At the HSE level, SrAuO2 (C2/m) shows a volume per atom of 15.9 A^3/atom.

According to r²SCAN, Sc6AsN5 (P31m) has a bulk modulus B0 of 124 GPa.

According to GW (G0W0 from HSE06), CsK2Ag3C6 (C2/m) has a theoretical lowest direct band-gap energy E_dir of 4.966 eV.

According to GGA-PBEsol, CaYPd5AsP (P4mm) has a heat of formation of -0.83 eV/atom.